Ti2SiCrC4 [P3m1] was studied in DFT-PBEsol, where its bulk modulus equals 185 GPa.

Within DFT-r2SCAN, La6C2SnSb [Fm-3m] is found to have a bulk modulus of 66 GPa.

Within DFT-PBEsol, MgY2 [I4/mmm] (on the lattice of MgLa2) is found to have a bulk modulus of 29 GPa.

scandium pyrogermanate [C2/m] (at 9 GPa) was studied in rigid-ion Morse (force field), where its bulk modulus equals 206 GPa.

Mn2Fe2Ni3 [Imm2] was studied in MACE-MPA-0 (machine-learned potential), where its bulk modulus equals 137 GPa.

Within PET-OMAD-S (machine-learned potential), BaZnIn [C2/m] is found to have a bulk modulus of 32 GPa.

V6PdGa [Pm-3] was studied in MACE-MPA-0 (machine-learned potential), where its bulk modulus equals 137 GPa.

Within Stillinger-Weber (force field), Cd5Zn3Se6Te2 [R3m] is found to have a bulk modulus of 56 GPa.

Within MACE-MPA-0 (machine-learned potential), Pt2Co4Pd [R3m] is found to have a bulk modulus of 206 GPa.

In5P3As2 [C2] was studied in PET-OMat-S (machine-learned potential), where its bulk modulus equals 53 GPa.

Ag7Pt [C2/m] was studied in SevenNet-0 (machine-learned potential), where its bulk modulus equals 104 GPa.

Within GFN1-xTB (tight binding), Al6NP4As [P3m1] is found to have a bulk modulus of 71 GPa.

Within PET-OMat-S (machine-learned potential), zinc germanium arsenide [P-4m2] is found to have a bulk modulus of 59 GPa.

Within DFT (LDA), RbBaP [F-43m] is found to have a bulk modulus of 27 GPa.

Ag8Cu [P-3m1] was studied in EAM (force field), where its bulk modulus equals 108 GPa.

Within PET-MAD-S 1.6+D3(BJ) (machine-learned potential), Sr4TeSe3 [Imma] is found to have a bulk modulus of 43 GPa.